{"compound": "reaction SiFClBr(g) → SiFBr(g) + Cl(g)", "method": "B2GP-PLYP-D3(BJ)//ωB97X-D3(BJ)", "remark": "not checked against measurements", "bond cleavage energy at 0 K [eV]": 2.77}
{"compound": "V_O + 2 H near the a-HfO2/a-InGa3Zn2O8 interface", "system": "2.0 Å into the a-HfO2 from interface 1", "method": "TASK", "remark": "one site in one model; one charge is only metastable; the passivant doesn't stay bonded at the defect; includes a wider rearrangement of the stack; the same calculation in HSE06 missed its lab check", "+4/+2 trap level above the valence band edge of amorphous InGa3Zn2O8 [eV]": 2.85}
{"compound": "reaction Ru(EtCp)(dmpd)* → Ru(CH3C(CH)CHC(CH2)CH3)(EtCp)* + H* on Ru(0001) precovered with 5.0 H per nm²", "system": "1.59 nm² cell, dmpd: 2,4-dimethylpentadienyl", "method": "harmonic transition-state theory on RPBE//rev-vdW-DF2", "remark": "the search may have missed a lower arrangement of the layer; any barrier to entering the layer is left out; may be too fast, as any rise to the separated fragments isn't counted", "log₁₀ of the reaction probability per gas-surface collision at 300 °C, without blocking by the layer": -19.5}
{"compound": "vitreous Si2N2O", "system": "one H2 molecule, at the diffusion bottleneck of one model cell, within a ring of 5 silicon, 4 nitrogen and 1 oxygen atoms, centred 1.87 Å from the nearest atom of the undistorted glass, with a closest contact of 1.93 Å between H and N", "method": "r2SCAN on r2SCAN+rVV10 geometries", "remark": "not checked against measurements; a learned potential made the glass", "permeation activation energy E_P (maximum along the most favorable pathway through the glass, measured from the free gas) [eV]": 1.77, "energy barrier for diffusion along the easiest path through the glass (highest point minus lowest-energy site) [eV]": 1.76}
{"compound": "hydroxylated monoclinic HfO2(-111), with 2.3 terminal OH and 2.3 bridging OH per nm², after adsorbing 4.6 HF per nm²", "system": "1.31 nm² cell", "method": "r2SCAN+rVV10", "remark": "a rebuilt layer, which a real surface needn't reach", "ΔV_vac relative to the unmodified surface, referenced to the bulk-like potential in the slab interior [eV]": -0.49}
{"compound": "surface step CH3OH* + F* → CH3O* + HF* on the (111) face of iridium", "method": "RPBE//rev-vdW-DF2", "remark": "a lower minimum lies just before the saddle; the top lies below the separated reactants or products", "transition-state energy relative to the separately adsorbed reactants [eV]": 0.18}
{"compound": "surface-bound CH2CC on silicon-terminated TaSi2(10-12)", "method": "RPBE//rev-vdW-DF2", "remark": "the same calculation in rev-vdW-DF2 missed its lab check", "formation energy with CH4(g) and H2(g) as reference states [eV]": 4.59}
{"compound": "GeAsSe", "space_group": "Pnna", "system": "Sb dopant on a Se site (Sb_Se)", "method": "r2SCAN+rVV10 with HSE06 band edges", "remark": "this method missed its lab check on levels", "ZPL energy for hole capture by the -1 charge state [eV]": 1.35, "Franck–Condon relaxation energy on hole trapping by the -1 charge state [eV]": 0.13, "avg. phonon energy (h⁺ capture at q = -1) [meV]": 24, "lower limit of the Huang-Rhys parameter for hole capture at q = -1": 5.4, "classical nonradiative hole-trapping barrier (defect charge -1 before capture) [eV]": 2.84, "spectral width of the emission at room temperature (h⁺ capture, initial q = -1) [eV]": 0.20}
{"compound": "aqueous cleavage of the Si-Cl bond of Si(OSiH3)3-Cl (a cluster model of SiO2 with leftover Cl) by acid hydrolysis with H3O⁺", "system": "explicit solvation by 3 further H2O, 1 mol dm⁻³ etchant, by an associative mechanism", "method": "ωB97M-V/C-PCM//B3LYP-D4", "remark": "this method missed its lab check; probably too high, as the hydronium must stay beside the bond", "overall free-energy barrier ΔG‡ (25 °C, largest climb from the reactants or any earlier minimum) [kJ/mol]": 90.3, "log10 k (Eyring, per bond, k in s⁻¹, 25 °C, 1 M etchant)": -3.0}
{"compound": "Si(111), with one H on each top Si atom", "system": "etch step (*Si)Si(OH)3 + H2O(g) + NH3(g) → *SiH + NH3(g) + Si(OH)4(g) (H2O breaking the last Si-Si back bond, with NH3 as the proton's relay; once the site has reacted with 2 H2O), 1.15 nm² cell", "method": "r2SCAN+rVV10", "remark": "may include the relief of strain in an etched pit", "r(Si–H) (newly formed bond, product) [Å]": 1.47}
{"compound": "polar orthorhombic ZrO2 (space group 29) with cation-site Tb at 6.25% and compensating O vacancies on 1.56% of the O sublattice", "system": "σ = 0, Zr30Tb2O63 SQS (one configuration), monodomain, direction 1 = longest axis, direction 3 = +P defined from the fluorite structure", "method": "r2SCAN+rVV10", "remark": "not checked against measurements", "elastic stiffness C11 [GPa]": 356, "elastic stiffness C22 [GPa]": 379, "elastic stiffness C33 [GPa]": 381, "elastic stiffness C23 [GPa]": 132, "elastic stiffness C13 [GPa]": 117, "elastic stiffness C12 [GPa]": 148}
{"compound": "surface-bound SiFI on silicon-terminated Mo3Si(110)", "method": "rev-vdW-DF2", "Bader charge on the adsorbate (net) [e]": -0.19, "work-function difference between the surface with and without the adsorbate, one adsorbate per 1.35 nm² [eV]": 0.16, "highest-frequency harmonic mode of the adsorbate [cm-1]": 822}
{"compound": "Zr(NMe2)4 adsorbed on W(110), with half a layer of O in threefold hollows (2×1)", "system": "coverage 0.88 per nm², intact", "method": "vdW-DF2", "remark": "not checked against measurements; partly dissociated, with a bond stretched by over 18%", "E_slab+ads − E_slab − E_ads,free [eV]": -1.85}
{"compound": "non-polar orthorhombic (Pbcn) HfO2 with uncompensated vacancies on 3.12% of the O sites", "system": "Hf32O62 supercell, cell shape and volume relaxed to zero stress", "method": "r2SCAN+rVV10", "crystal volume per cation-sublattice site [Å³]": 36.14}
{"compound": "amorphous ZrO2", "system": "reaction Zr-O + NH3 → Zr-NH2 + H-O of one molecule with one Zr-O bond, at one 2.02 Å bond picked for a low transition state, with the attacked Zr bonded to 6 O, and the leaving O to 3 Zr at angles of 130° and 132° to the bond", "method": "r2SCAN+rVV10", "remark": "a learned potential made the glass; other bonds change too", "ZPVE contribution to the reactant-complex energy (w.r.t. the infinitely separated molecule and glass) [eV]": 0.13}
{"compound": "ligand-exchange pathway from SiH2I2 + Al(CH3)3 to SiHI2CH3 + AlH(CH3)2 in the gas phase", "method": "ωB97X-D3(BJ)", "Si–H interatomic distance for the bond that reacts in the first reactant [Å]": 1.48, "Mayer bond order in reactant 1 of the Si–H bond involved in the reaction": 0.94, "Hirshfeld charge q_Si in reactant 1 [e]": 0.24, "internuclear distance of the reacting Al–C bond in the second reactant [Å]": 1.96, "Mayer bond index for the Al-C bond that reacts in the second reactant": 1.05, "Hirshfeld charge at the Al center of the second reactant [e]": 0.59}
{"compound": "gaseous tricarbonyl(nitrosyl)cobalt (Co(CO)3(NO))", "system": "O atom (bonded to C; one of 3 alike), isolated molecule", "method": "PBEsol ΔSCF on r2SCAN+rVV10 geometries", "vacuum-referenced O 1s core-level binding energy calibrated against one experimental peak [eV]": 540.09, "O 1s core-level shift with respect to O bound to 2 H atoms in gaseous H2O [eV]": 0.18}
{"compound": "F/a-Al2O3 at 7.2 F atoms nm⁻²", "system": "surface Al atom (bonded to F and 3 O, and to N of the adsorbate; 1.5 Å below the adsorbate-free surface's top heavy atom) beside intact adsorbed SiH3(NiPr2), surface coverage 0.90 nm⁻²", "method": "r2SCAN on r2SCAN+rVV10 geometries", "remark": "one small patch, and a learned potential made the glass; the surface is metastable, as it has a lower form; a bond of the surface opens", "ground-state QTAIM charge of Al [e]": 2.50, "Bader charge of Al with the core hole (hole charge included) [e]": 2.86}
{"compound": "amorphous oxide with a metal composition of In:Ga:Zn = 2:2:1", "system": "Zn atom (bonded to 4 O at 1.95 to 2.02 Å), defect-free quenched configuration #7", "method": "DFT (r2SCAN)", "remark": "such values missed their lab check; a learned potential made the glass", "⁶⁷Zn NMR quadrupolar coupling parameter C_Q [MHz]": -11.2, "quadrupolar asymmetry": 0.78}
{"compound": "surface reaction COOH* → CO2* + H* on the Si-terminated IrSi(011) surface (axes b < a < c)", "method": "RPBE//rev-vdW-DF2", "remark": "not checked against measurements", "ΔE_rxn (species adsorbed separately) [eV]": -0.11}
{"compound": "B(OiPr)3 adsorbed on α-cristobalite SiO2(101) with 4.9 single silanols per nm²", "system": "0.61 intact molecules per nm²", "method": "RPBE-D3//r2SCAN+rVV10", "remark": "the same calculation in r2SCAN+rVV10 missed its lab check", "E_slab+ads − E_slab − E_ads,free [eV]": -0.82}
{"compound": "cyclo[CH(SiCl)CHCHCHCH]* to cyclo[CH(Si)CHCHCHCH]* + Cl* over Si-terminated C54-TiSi2(111)", "method": "r2SCAN+rVV10//rev-vdW-DF2", "remark": "the same calculation in rev-vdW-DF2 missed its lab check", "activation energy from the adsorbed reactant [eV]": 0.78}
{"compound": "gas-phase dissociative ionization e⁻ + W(NtBu)2 → W(NtBu)⁺ + NtBu + 2 e⁻", "method": "B2GP-PLYP-D3(BJ)//ωB97X-D3(BJ)", "remark": "not checked against measurements", "reaction threshold energy from thermochemistry at 0 K [eV]": 12.32}
{"compound": "perovskite SrHfO3 supercell of 8 formula units with 1 Hf replaced by Y and another 1 by Nb", "system": "lowest arrangement found, stress-free, space group P-1, pseudocubic axes a ≤ b ≤ c, single domain at 0 K and fixed strain", "method": "DFT-LDA", "remark": "the same calculation in r2SCAN+rVV10 missed its lab check", "avg. static dielectric constant κ": 36.5, "static dielectric tensor component ε_aa": 42.5, "static dielectric constant along b": 37.8, "static relative permittivity along the c axis": 29.3}
{"compound": "reaction Cu(dmap)2(g) → Cu(s) + 2 CH3N(CH3)CH2C(CH3)O(g) + H2(g)", "system": "dmap: 1-dimethylamino-2-propoxide", "method": "r2SCAN+rVV10//rev-vdW-DF2", "remark": "this method missed its lab check, putting depositions too far uphill", "E_elec(products) − E_elec(reactants) [eV]": 0.69, "ΔG_rxn (200 °C, each gas at 1 bar) [eV]": -1.40, "ΔG_rxn (300 °C, each gas at 1 bar) [eV]": -1.77, "ΔG_rxn (400 °C, each gas at 1 bar) [eV]": -2.14}
{"compound": "abstraction reaction MoCl5 + H → MoCl4 + HCl in the gas phase", "method": "PBE0-D3(BJ)//ωB97X-D3(BJ)", "remark": "the same calculation in ωB97M-V missed its lab check on transition metals' reaction enthalpies", "enthalpy of reaction at 298 K [kJ/mol]": -243.8}
{"compound": "amorphous In-Ga-Zn oxide (In:Ga:Zn = 1:3:2)", "system": "O atom (bonded to 3 Ga; 2.09 Å from the defect) at an O vacancy holding one H (charge -1; as H on metal; the missing O was bonded to 1 Ga and 3 Zn; nearest metals Ga at 1.6 Å, Zn at 1.6 Å, Ga at 2.0 Å, Ga at 3.2 Å and Ga at 3.3 Å)", "method": "LAK on r2SCAN geometries", "remark": "such values missed their lab check; a learned potential made the glass; it may ionize in a larger cell; metals trap two of the electrons, and in HSE06 such forms are almost never as stable as charge +1", "NQCC C_Q for ¹⁷O [MHz]": 4.78}
{"compound": "CHC(C)O* → CC(C)O* + H* on Mo(111)", "method": "rev-vdW-DF2", "remark": "not checked against measurements", "ΔE_rxn (species adsorbed separately) [eV]": 0.38}
{"compound": "indium gallium zinc oxide", "space_group": "R3m", "system": "interstitial Mg (Mg_i), ordered structure, charge state +2, phonon-carrier scattering neglected, directionally averaged", "method": "PBEsol (partly with r2SCAN force constants) + T-matrix and Boltzmann transport", "remark": "the same calculation in r2SCAN missed its lab check on dopants that give free carriers; the defect's scattering is probably a little low; the real, disordered material conducts heat much less well", "k_L (300 K, defect conc. 1e17 cm⁻³) [W m⁻¹ K⁻¹]": 23.2, "κ_L at room temperature with 1 × 10¹⁸ defects/cm³ [W m⁻¹ K⁻¹]": 23.1, "κ_ph (T = 300 K, n_def = 1 × 10¹⁹ cm⁻³) [W m⁻¹ K⁻¹]": 22.3, "κ_L at room temperature with 1 × 10²⁰ defects/cm³ [W m⁻¹ K⁻¹]": 18.4, "κ_ph (T = 300 K, n_def = 1 × 10²¹ cm⁻³) [W m⁻¹ K⁻¹]": 11.1}
{"compound": "non-crystalline Si3N4 with surface concentrations [NH2] = 4.3 nm⁻² and [NH] = 4.3 nm⁻²", "system": "etch step (*N)3SiF + HF(g) → (*N)2SiF2 + *NH (HF breaking the Si-N back bond), reacting Si: initial d(Si-F) = 1.60 Å, d(Si-N) = 1.73, 1.76, 1.78 Å, 1.78 Å bond broken, 1.16 nm² supercell", "method": "RPBE//r2SCAN+rVV10", "remark": "r2SCAN+rVV10 missed its lab check on barriers; its edge-sharing tetrahedra may be unusually reactive; one patch of a glass that a learned potential made; one site of one small amorphous model; the surface is metastable, as it has a lower form", "E(TS) − E(adsorbed reactants) [eV]": 1.35, "barrier height relative to the separated reactants [eV]": 0.92, "energy barrier for the reverse reaction [eV]": 2.49}
{"compound": "[TiCl3(OH)(H2O)2](aq)", "system": "distorted coordination octahedron, total spin 0", "method": "ωB97M-V/SMD//B3LYP-D4 with no outer waters", "IAO net charge q(Ti) [e]": 1.21, "mean partial charge per chlorine ligand in the intrinsic atomic orbital basis [e]": -0.45, "average intrinsic atomic orbital (IAO) charge per coordinated water molecule [e]": 0.17, "net charge of the coordinated OH group in the intrinsic atomic orbital basis [e]": -0.21, "maximum hydrogen IAO charge [e]": 0.436}
{"compound": "Cd–W pair (neutral atoms, isolated)", "system": "zero of energy at infinitely separated atoms, lowest electronic state obtained", "method": "scalar-relativistic ωB97M-V", "remark": "not checked against measurements; lacks spin-orbit coupling, which matters here", "interatomic potential at 1.1 Å [eV]": 168.1, "interatomic potential at 1.2 Å [eV]": 109.7, "interatomic potential at 1.3 Å [eV]": 72.66, "interatomic potential at 1.4 Å [eV]": 48.86, "interatomic potential at 1.5 Å [eV]": 33.25, "interatomic potential at 1.6 Å [eV]": 22.60}